Simulation summary

We ran DFT (LDA) on a neutral Sr vacancy (V_Sr) (4-fold site) in Sr₅Pb₃F (Fmmm) (periodic cell with 36 atoms) and found that its density of states within about 0.4 eV of the Fermi level is 0.600 states/eV per atom. We ran MS0 on the InAl₂As₃ (100) surface (Pmn2₁) (4.1 Å thick layer) and found that its electron affinity is 3.57 eV. When a Na atom occupying a Rb lattice site (Na_Rb) (next to 4 Au and 2 Br) in Rb₃AuBr₂ (I4/mmm) (on 1 of 15 sublattice sites) is calculated with PET-MAD-S 1.6+D3(BJ) (machine-learned potential), the substitution energy is 0.59 eV. We ran DFT (r2SCAN) on the (010) surface of BaSbAs (P21/m) (10.7 Å film) and found that its work function is 3.26 eV. When Ga₆N₃PAs₂ (P31m) is calculated with PET-OMAD-S (machine-learned potential), the bulk modulus is 98 GPa. When ZrPtZnIn (F4̄3m) is calculated with DFT (r2SCAN), the formation energy is -0.63 eV per atom. When a neutral Ga vacancy (V_Ga) in FeInGaO₄ (Imma) (pure-element reservoirs, 28-atom supercell) is calculated with TM (remark: doubtful: it includes the strain energy of another functional's geometry), the formation energy is 1.12 eV. We ran DFT (r2SCAN) on the CaYAgS₃ (100) surface (P2₁/m) (14.6 Å thick layer) and found that its surface energy is 0.91 J/m². We ran DFT (PBEsol) on the (100) surface of GaMoO4F (P4/nmm) (10.2 Å film) and found that its electron affinity is 4.87 eV. When a Cu atom occupying an Ag lattice site (Cu_Ag) in Ca₄AuAg₂ (R3̄m) (on 1 of 8 sublattice sites) is calculated with vdW-DF-cx (remark: doubtful: it includes the strain energy of another functional's geometry), the substitution energy is 0.61 eV. When wurtzite AlSb is calculated with hybrid DFT (HSE06), the computed band gap is 1.61 eV. Experimentally, AlSb (phase not stated) has a band gap of 1.6 eV (indirect, conduction minimum near X). When the BPSe₄ (100) surface (I4̄) (8.4 Å thick layer) is calculated with WC, the ionization potential is 5.18 eV.